DFT results

appearance of S⁺ from gaseous RuS2 under electron impact (co-products: RuS + 2 e⁻) | r²SCAN-D4//ωB97X-D3(BJ) (remark: not checked against measurements; a ground state's spin is unsure) | thermochemical threshold energy at 0 K: 14.37 eV
the gas-phase ion-pair formation e⁻ + ZnMe(NMe2) → ZnMe⁺ + NMe2⁻ + e⁻ | PBE0-D3(BJ)//ωB97X-D3(BJ) (remark: not checked against measurements) | thermochemical threshold energy at 0 K: 9.71 eV
gas-phase ion-pair formation e⁻ + IrMeF → IrMe⁺ + F⁻ + e⁻ | B2GP-PLYP-D3(BJ)//ωB97X-D3(BJ) (remark: not checked against measurements; a ground state's spin is unsure) | thermochemical threshold energy at 0 K: 8.99 eV
gas-phase dissociative ionization e⁻ + BMeF2 → BF2 + CH3⁺ + 2 e⁻ | PBE0-D3(BJ)//ωB97X-D3(BJ) (remark: not checked against measurements) | thermochemical threshold energy at 0 K: 14.56 eV
the gas-phase dissociative ionization e⁻ + GeHMe2 → GeMe2⁺ + H + 2 e⁻ | B2GP-PLYP-D3(BJ)//ωB97X-D3(BJ) (remark: not checked against measurements) | thermochemical threshold energy at 0 K: 10.06 eV
H⁻ formation from gaseous CH2Br2 by electron-induced ion-pair dissociation, leaving CHBr2⁺ | ωB97M-V//ωB97X-D3(BJ) (remark: not checked against measurements) | thermochemical threshold energy at 0 K: 11.41 eV
gas-phase dissociative electron attachment e⁻ + n-C5H12 → nBu + CH3⁻, parent molecule: pentane | B2GP-PLYP-D3(BJ)//ωB97X-D3(BJ) (remark: not checked against measurements) | thermochemical threshold energy at 0 K: 3.72 eV
gas-phase dissociative electron attachment e⁻ + GeH2(tBu) → GeH(tBu) + H⁻ | r²SCAN-D4//ωB97X-D3(BJ) (remark: not checked against measurements) | thermochemical threshold energy at 0 K: 1.90 eV
dissociative electron capture by gaseous SbClBr to give SbBr + Cl⁻ | CCSD(T)//ωB97X-D3(BJ) (remark: not checked against measurements) | thermochemical threshold energy at 0 K: -0.41 eV
gas-phase ion-pair formation e⁻ + BiPh3 → BiPh2⁺ + Ph⁻ + e⁻ | B2GP-PLYP-D3(BJ)//ωB97X-D3(BJ) (remark: not checked against measurements) | thermochemical threshold energy at 0 K: 8.33 eV
F⁻ formation from gaseous BF(OH)2 by electron-induced ion-pair dissociation, leaving B(OH)2⁺ | PBE0-D3(BJ)//ωB97X-D3(BJ) (remark: not checked against measurements) | thermochemical threshold energy at 0 K: 10.67 eV
gas-phase dissociative electron attachment e⁻ + ZnMe(NHtBu) → Zn(NHtBu)⁻ + CH3 | PBE0-D3(BJ)//ωB97X-D3(BJ) (remark: not checked against measurements) | thermochemical threshold energy at 0 K: 1.94 eV
gas-phase ion-pair formation e⁻ + GaMe2F → GaMeF⁺ + CH3⁻ + e⁻ | B2GP-PLYP-D3(BJ)//ωB97X-D3(BJ) (remark: not checked against measurements) | thermochemical threshold energy at 0 K: 10.47 eV
gas-phase dissociative electron attachment e⁻ + GeHEt2 → GeEt2⁻ + H | B2GP-PLYP-D3(BJ)//ωB97X-D3(BJ) (remark: not checked against measurements) | thermochemical threshold energy at 0 K: 1.69 eV
the gas-phase dissociative ionization e⁻ + ZnHEt → ZnEt + H⁺ + 2 e⁻ | PBE0-D3(BJ)//ωB97X-D3(BJ) (remark: not checked against measurements) | thermochemical threshold energy at 0 K: 16.79 eV
gas-phase ion-pair formation e⁻ + B(SMe)3 → B(SMe)2⁺ + SMe⁻ + e⁻ | CCSD(T)//ωB97X-D3(BJ) (remark: not checked against measurements) | thermochemical threshold energy at 0 K: 8.82 eV
dissociative electron capture by gaseous TaH2Cl3 to give TaHCl3 + H⁻ | B2GP-PLYP-D3(BJ)//ωB97X-D3(BJ) (remark: not checked against measurements) | thermochemical threshold energy at 0 K: 2.03 eV
appearance of Br⁺ from gaseous RuBr2(CO)2 under electron impact (co-products: RuBr(CO)2 + 2 e⁻) | r²SCAN-D4//ωB97X-D3(BJ) (remark: not checked against measurements) | thermochemical threshold energy at 0 K: 14.42 eV
gas-phase dissociative ionization e⁻ + ZrCp(OH)3 → ZrCp(OH)2 + OH⁺ + 2 e⁻ | r²SCAN-D4//ωB97X-D3(BJ) (remark: not checked against measurements) | thermochemical threshold energy at 0 K: 17.94 eV
gas-phase dissociative ionization e⁻ + PMe2(NEt2) → PMe2 + NEt2⁺ (rearranged) + 2 e⁻ | ωB97M-V//ωB97X-D3(BJ) (remark: not checked against measurements) | thermochemical threshold energy at 0 K: 8.05 eV
the gas-phase dissociative ionization e⁻ + InF3(CO) → InF2(CO) + F⁺ + 2 e⁻ | B2GP-PLYP-D3(BJ)//ωB97X-D3(BJ) (remark: not checked against measurements) | thermochemical threshold energy at 0 K: 21.94 eV
the gas-phase dissociative electron attachment e⁻ + CHF2CHF → CHF=CHF + F⁻, parent molecule: 1,2,2-trifluoroethyl radical | r²SCAN-D4//ωB97X-D3(BJ) (remark: not checked against measurements) | thermochemical threshold energy at 0 K: -0.67 eV
gas-phase dissociative ionization e⁻ + AlBr3(SMe2) → AlBr3 + Me2S⁺ + 2 e⁻ | ωB97M-V//ωB97X-D3(BJ) (remark: not checked against measurements) | thermochemical threshold energy at 0 K: 9.82 eV
dissociative electron capture by gaseous Re(O)H to give ReO + H⁻ | PBE0-D3(BJ)//ωB97X-D3(BJ) (remark: not checked against measurements; a ground state's spin is unsure; lacks the spin-orbit correction) | thermochemical threshold energy at 0 K: 2.51 eV